DD-PBE0 on HSE06 geometries run on cubic BN, (O_N + Si_B) complex, charge +1, spin 1/2, about Cs symmetry, nucleus: B with 4 N at 1.53 to 1.57 Å, 2.51 Å from the atom with the most spin, mean of 2 alike (remark: this charge is never the stable one) finished: isotropic hyperfine parameter a for ¹¹B = 11.3 MHz, dipolar hyperfine coupling T of ¹¹B (A∥ = a_iso + 2T) = 0.94 MHz, boron-11 quadrupole coupling constant (QCC) = 0.49 MHz, atomic spin population (Voronoi partitioning) = 0.018 electrons